Computed values

formula	case	functional	remark	result
otherwise H-covered Si(110)	band of the bend of SiH bonded to Si (mixed with the bend of SiH bonded to three Si; one mode per cell) at the reacting site after the step SiH2CH3* → SiH* + CH4(g) (at two bonded surface atoms (Si-SiH2CH3 and Si-H)), 1.3 nm² cell	PBEsol	not checked against measurements; the product may have lower forms; rough, from few k-points	infrared intensity per cell, sum of the two in-plane polarizations 170 km/mol
wurtzite Al0.67Sc0.33N with Ti on 6.25% of the cation sites and compensating vacancies on 2.08% of the cation sites	stress-free, one quasi-random Al28Sc16Ti3N48 cell	LDA	-	piezoelectrically stiffened longitudinal sound velocity along the c axis 7.98 km/s
gaseous LuCl⁻	doublet, anion of: lutetium monochloride	ωB97X-D3(BJ)	more diffuse functions might bind the anion more	Lu–Cl interatomic distance 2.432 Å
amorphous InGaO_x (In/Ga = 1/1)	O atom (bonded to 2 In and 1 Ga at 1.93 to 2.13 Å), defect-free, quenched sample 3	r2SCAN with semicore states	such values missed their lab check; a learned potential made the glass	electric quadrupole coupling constant C_Q of the O-17 nucleus 5.62 MHz